First-principles data

free pair of neutral lutetium and thallium atoms, lowest state identified, negative values mean the thallium end is negative; scalar-relativistic r2SCAN; μ at 1 Å separation -4.93 D; μ at 1.1 Å separation -4.73 D; μ at 1.2 Å separation -0.98 D; μ at 1.3 Å separation -1.59 D; μ at 1.4 Å separation -2.05 D; μ at 1.5 Å separation -2.31 D
TiI₄* + AlCl₂* -> AlCl₂I* + TiI₃* on Al-terminated Al₃Ti (110); harmonic transition-state theory on optB88-vdW//rev-vdW-DF2 (remark: the same calculation in rev-vdW-DF2 missed its lab check on barriers); lg(k$_f$/s⁻¹) at 200 °C, site-normalised, unit coverages 9.8; lg(k$_f$/s⁻¹) at 300 °C, site-normalised, unit coverages 10.2; lg(k$_f$/s⁻¹) at 400 °C, site-normalised, unit coverages 10.5; log10 of the reverse rate constant in s⁻¹ at 300 °C, per site at unit coverages 8.9
bare Mo(110) versus methylated amorphous SiO$_2$ (SiOCH model) with 2.8 Si-CH$_3$ per nm² and 1.4 OH per nm², initial uptake of bis(ethylcyclopentadienyl)ruthenium after the inhibitor bis(dimethylamino)dimethylsilane (100 Pa; a full layer wherever it stays), precursor partial pressure 10 Pa; transition-state theory on r2SCAN+rVV10 (no better than guessing on published processes) (remark: this method missed its lab check on sticking probabilities; first steps on ideal surfaces, not a film's selectivity; one patch of a glass that a learned potential made; the slab may have a lower form; this approach missed its lab check on selectivity; uptake on Mo(110) may be too high; uptake on SiOCH may be too high); log10 uptake rate on Mo(110) minus log10 uptake rate on SiOCH at 150 °C 21.7; log10 uptake rate on Mo(110) minus log10 uptake rate on SiOCH at 250 °C 16.4; log10 uptake rate on Mo(110) minus log10 uptake rate on SiOCH at 350 °C 13.1
initially clean bixbyite Y$_2$O$_3$(111) after adsorption of 4.6 HCl/nm², surface unit cell of 1.94 nm²; rev-vdW-DF2//r2SCAN+rVV10 (remark: a rebuilt layer, which a real surface needn't reach); change in the vacuum level from the unmodified surface, with potentials aligned deep in the slab 0.66 eV
(0001)-oriented 4H-SiC in which every outermost silicon atom carries one hydrogen atom, etch step (*C)3SiH + CH3(g) → (*C)3Si• + CH4(g) (CH3• taking H), 0.98 nm² supercell; r2SCAN+rVV10 (remark: on the hexagonally stacked one of this polytype's two terraces); C-H distance at the transition state (a bond that the reaction forms) 1.64 Å; scissile Si–H bond length in the transition structure 1.61 Å; lower bound on the imaginary frequency of the transition state 713 cm-1
CH$_3$C(C)O/Rh(111); RPBE//rev-vdW-DF2 (remark: the same calculation in rev-vdW-DF2 missed its lab check); E$_{form}$ (ref. CH$_4$(g), H$_2$O(g), H$_2$(g)) 4.21 eV
vacuum-separated ZrO$_2$ ($\bar{1}$11) slab containing 2 cation layers and constructed from the monoclinic structure (space group P21/c), 4 O replaced by 2 F apiece on each surface per 44 Å² cell; r2SCAN+rVV10 (remark: not checked against measurements; it may have no barrier to the lower form; only metastable); mean nearest-neighbor cation–anion distance in cation layer 1 from the face with higher E$_{vac}$ 2.109 Å; mean nearest-neighbor cation–anion distance in cation layer 2 from the face with higher E$_{vac}$ 2.102 Å
adsorbed SiBrCl$_3$ on Si-terminated Mo$_5$Si$_3$(110); optB88-vdW//rev-vdW-DF2 (remark: the same calculation in rev-vdW-DF2 missed its lab check); surface binding energy of the adsorbate, E$_b$ (negative if bound) -0.55 eV; formation energy referenced to gas-phase HCl, SiH$_4$, HBr and H$_2$ -3.76 eV
CoSi$_2$(111) (bare, Si-Co-Si termination), intact adsorbed NH3, surface coverage 0.91 nm⁻²; r2SCAN on r2SCAN+rVV10 geometries; work function after adsorption 4.18 eV
pristine (100) surface of TiN, reaction [C5H4N]* + Ru(tmm)(CO)3 → [C5H4N]Ru(tmm)(CO)2* + CO (Ru(tmm)(CO)3 = tricarbonyl(trimethylenemethane)ruthenium) at a full inhibitor layer of pyridine (bound by pyridine → C5H4N* + ½ H2; 4.5 per nm²), less one molecule per cell,, cell footprint 1.78 nm², gas pressure set to 10 Pa; transition-state theory on optB88-vdW//r2SCAN+rVV10 (remark: not checked against measurements; from a constrained structure, not a true saddle; the final products' energy is unknown; with estimated vibrations); log10(net TOF / s⁻¹) at 150 °C, without competing reactions -52.0; log10(net TOF / s⁻¹) at 250 °C, without competing reactions -42.5; log10(net TOF / s⁻¹) at 350 °C, without competing reactions -36.0
gaseous Mo(OH)2Br2; ωB97M-V//ωB97X-D3(BJ); multiplicity of the most stable spin state 3
In-Ga-Zn oxide (amorphous, 2:1:3 metal atomic ratio), O atom (bonded to 1 In, 1 Ga and 1 Zn at 1.86 to 2.22 Å), quenched, defect-free, sample ID 2; r2SCAN meta-GGA (remark: such values missed their lab check; a learned potential made the glass); nuclear quadrupole coupling constant C_Q of ¹⁷O 4.41 MHz; EFG asymmetry parameter η 0.73